{"compound": "ordered Hf0.125Ti0.875Si", "space_group": "Pm, No. 6", "system": "uniaxial strain ∥ [010]: -1%", "method": "PBEsol", "density of electronic states g(E) within roughly 0.4 eV on either side of the Fermi level [states/eV per atom]": 0.390, "ΔE vs. the undeformed cell [meV atom⁻¹]": 1.074, "uniaxial stress (tension positive) [GPa]": -2.084}
{"compound": "K4As3", "space_group": "Cmcm", "method": "r2SCAN", "density of electronic states g(E) within roughly 0.4 eV on either side of the Fermi level [states/eV per atom]": 0.271}
{"compound": "Fe3Co2Pt", "space_group": "Imma, No. 74", "system": "under biaxial strain of +0.5% in the (001) plane", "method": "PBE", "density of electronic states g(E) within roughly 0.4 eV on either side of the Fermi level [states/eV per atom]": 0.910, "degree of spin polarisation around EF [%]": -62.46, "largest on-site spin moment [μ_B]": 2.819, "ΔE vs. the undeformed cell [meV atom⁻¹]": 0.476, "average in-plane stress (tensile positive) [GPa]": 1.340}
{"compound": "Co2Ni2SiGe", "space_group": "Pm, No. 6", "method": "r2SCAN", "density of electronic states g(E) within roughly 0.4 eV on either side of the Fermi level [states/eV per atom]": 0.501, "degree of spin polarisation around EF [%]": -28.20, "largest on-site spin moment [μ_B]": 1.319}
{"compound": "ReSTe", "space_group": "P-3m1", "method": "PBE+D3(BJ)", "density of electronic states g(E) within roughly 0.4 eV on either side of the Fermi level [states/eV per atom]": 0.718}
{"compound": "ordered Ge0.5Si4.5C2", "space_group": "Cm, No. 8", "system": "under biaxial strain of +0.5% in the (100) plane", "method": "optB88-vdW", "density of electronic states g(E) within roughly 0.4 eV on either side of the Fermi level [states/eV per atom]": 0.077}
{"compound": "VCoSi", "space_group": "Pnma", "system": "-0.5% biaxial strain in the (001) plane", "method": "PBE", "density of electronic states g(E) within roughly 0.4 eV on either side of the Fermi level [states/eV per atom]": 0.784, "ΔE vs. the undeformed cell [meV atom⁻¹]": 0.749, "average in-plane stress (tensile positive) [GPa]": -1.907}
{"compound": "skutterudite LaRu4P12", "system": "uniaxial strain ∥ [001]: +1%", "method": "WC", "density of electronic states g(E) within roughly 0.4 eV on either side of the Fermi level [states/eV per atom]": 0.219}
{"compound": "Pd7Se2", "space_group": "P2_1/c, No. 14", "system": "under biaxial strain of -2.4% in the (010) plane", "method": "PBEsol", "density of electronic states g(E) within roughly 0.4 eV on either side of the Fermi level [states/eV per atom]": 0.565, "ΔE vs. the undeformed cell [meV atom⁻¹]": 8.880, "average in-plane stress (tensile positive) [GPa]": -3.924}
{"compound": "As", "space_group": "C2/m", "method": "LDA", "density of electronic states g(E) within roughly 0.4 eV on either side of the Fermi level [states/eV per atom]": 0.369}
{"compound": "HfSnSe4", "space_group": "Cm, No. 8", "method": "AM05", "density of electronic states g(E) within roughly 0.4 eV on either side of the Fermi level [states/eV per atom]": 0.338}
{"compound": "InB5P6", "space_group": "Cm", "method": "PBE", "density of electronic states g(E) within roughly 0.4 eV on either side of the Fermi level [states/eV per atom]": 0.099}
{"compound": "Ru2Ni3Zn", "space_group": "P4/mmm, No. 123", "method": "vdW-DF2", "density of electronic states g(E) within roughly 0.4 eV on either side of the Fermi level [states/eV per atom]": 1.090}
{"compound": "Zr4HfS10", "space_group": "Immm", "method": "PBEsol", "density of electronic states g(E) within roughly 0.4 eV on either side of the Fermi level [states/eV per atom]": 0.313}
{"compound": "Ta3WC4", "space_group": "C2/c, No. 15", "method": "r2SCAN", "density of electronic states g(E) within roughly 0.4 eV on either side of the Fermi level [states/eV per atom]": 0.300}
{"compound": "ordered Co2Si0.75Ge0.25", "space_group": "Pm, No. 6", "system": "spin-restricted", "method": "LDA", "density of electronic states g(E) within roughly 0.4 eV on either side of the Fermi level [states/eV per atom]": 1.077}
{"compound": "NbW3S7Se", "space_group": "P3m1", "system": "+1.6% uniaxial strain along [11-20], other dimensions held", "method": "r2SCAN+D3(BJ)", "density of electronic states g(E) within roughly 0.4 eV on either side of the Fermi level [states/eV per atom]": 0.201, "ΔE vs. the undeformed cell [meV atom⁻¹]": 3.005, "uniaxial stress (tension positive) [GPa]": 3.435}
{"compound": "Ca2Ni6P5", "space_group": "I4/mmm, No. 139", "system": "under an applied pressure of 6 GPa", "method": "revPBE", "density of electronic states g(E) within roughly 0.4 eV on either side of the Fermi level [states/eV per atom]": 0.530}
{"compound": "W3MoS2Te6", "space_group": "Pm, No. 6", "method": "LDA", "density of electronic states g(E) within roughly 0.4 eV on either side of the Fermi level [states/eV per atom]": 0.320}
{"compound": "Sn2Si5C2Ge5", "space_group": "R3m", "method": "PBE", "density of electronic states g(E) within roughly 0.4 eV on either side of the Fermi level [states/eV per atom]": 0.119}
{"compound": "WTe2", "space_group": "Pmn21", "system": "-3.6% biaxial strain in the (001) plane, other dimensions held", "method": "rev-vdW-DF2", "density of electronic states g(E) within roughly 0.4 eV on either side of the Fermi level [states/eV per atom]": 0.270, "ΔE vs. the undeformed cell [meV atom⁻¹]": 42.81, "average in-plane stress (tensile positive) [GPa]": -7.916}
{"compound": "NbMoSi4", "space_group": "Cmme, No. 67", "method": "PBE", "density of electronic states g(E) within roughly 0.4 eV on either side of the Fermi level [states/eV per atom]": 0.278}
{"compound": "chromium diantimonide (CrSb2)", "space_group": "Fdd2, No. 43", "method": "PBE", "density of electronic states g(E) within roughly 0.4 eV on either side of the Fermi level [states/eV per atom]": 0.324, "largest on-site spin moment [μ_B]": 2.631, "measured": "CrSb2 (marcasite/loellingite type, Pnnm): ordered moment 1.94 μB (for Cr, 4 K, neutron diffraction)"}
{"compound": "Fe7Co4Mn3", "space_group": "P4/mmm", "method": "PBE", "density of electronic states g(E) within roughly 0.4 eV on either side of the Fermi level [states/eV per atom]": 0.994, "degree of spin polarisation around EF [%]": 7.38, "largest on-site spin moment [μ_B]": 2.811}
{"compound": "TiFe6Si6", "space_group": "Cmmm, No. 65", "method": "PBEsol", "density of electronic states g(E) within roughly 0.4 eV on either side of the Fermi level [states/eV per atom]": 1.196, "largest on-site spin moment [μ_B]": 1.195}
{"compound": "HfTaTi2O8", "space_group": "Pmmm, No. 47", "system": "under biaxial strain of +0.5% in the (001) plane", "method": "PBEsol", "density of electronic states g(E) within roughly 0.4 eV on either side of the Fermi level [states/eV per atom]": 0.441, "degree of spin polarisation around EF [%]": 27.14, "largest on-site spin moment [μ_B]": 0.363, "ΔE vs. the undeformed cell [meV atom⁻¹]": 0.876, "average in-plane stress (tensile positive) [GPa]": 2.808}
{"compound": "WMo2N3", "space_group": "P6_3/mmc, No. 194", "method": "PW91", "density of electronic states g(E) within roughly 0.4 eV on either side of the Fermi level [states/eV per atom]": 0.460}
{"compound": "NbNi9In2", "space_group": "P4/mmm", "method": "rSCAN", "remark": "doubtful", "density of electronic states g(E) within roughly 0.4 eV on either side of the Fermi level [states/eV per atom]": 0.530}
{"compound": "ordered Ta0.25Nb0.75Se2", "space_group": "P2/m, No. 10", "system": "uniaxial strain ∥ [100]: +0.75%", "method": "r2SCAN", "density of electronic states g(E) within roughly 0.4 eV on either side of the Fermi level [states/eV per atom]": 0.605, "ΔE vs. the undeformed cell [meV atom⁻¹]": 0.287, "uniaxial stress (tension positive) [GPa]": 0.476}
{"compound": "WIr3O8", "space_group": "R-3, No. 148", "system": "under biaxial strain of -1.2% in the (0001) plane", "method": "PBEsol", "density of electronic states g(E) within roughly 0.4 eV on either side of the Fermi level [states/eV per atom]": 0.328, "ΔE vs. the undeformed cell [meV atom⁻¹]": 4.658, "average in-plane stress (tensile positive) [GPa]": -6.399}
{"compound": "AuSbBiBr", "space_group": "P3m1, No. 156", "system": "under an applied pressure of 2 GPa", "method": "r2SCAN+rVV10", "density of electronic states g(E) within roughly 0.4 eV on either side of the Fermi level [states/eV per atom]": 0.463}
{"compound": "RuTa2NbO8", "space_group": "Cmmm, No. 65", "method": "PBE", "density of electronic states g(E) within roughly 0.4 eV on either side of the Fermi level [states/eV per atom]": 0.284}